Simulation summary

| Compound | Symmetry | Case | Functional | Remark | Relaxed ΔW_sep per Si atom (bulk-to-surface E_seg, negative if embrittling) [eV] | Relaxed (W_sep − W_sep,pure)/W_sep,pure [%] | Energy per unit cross-sectional area to cleave into two relaxed surfaces [J/m²] |
|---|---|---|---|---|---|---|---|
| Al2O3 | R-3c | cleavage through a sheet of Si on Al sites in the (01-12) plane, corundum-type structure, 2.05 Si per nm² or 1 per 2 primitive cells of the plane, neutral cell, cut between atomic planes 1.35 Å apart, with O outermost on both sides | r2SCAN | not checked against measurements; may depend on the slab's thickness | -2.81 | -23.5 | 3.01 |
| RuAl | Pm-3m | cleavage through a sheet of Si on Ru sites in the (110) plane, 1.99 Si per nm² or 1 per 4 primitive cells of the plane, neutral cell, cut between atomic planes 2.11 Å apart, with Ru and Al outermost on both sides | r2SCAN | not checked against measurements; r2SCAN probably overstates the clean faces' magnetism | -1.39 | -9.1 | 4.43 |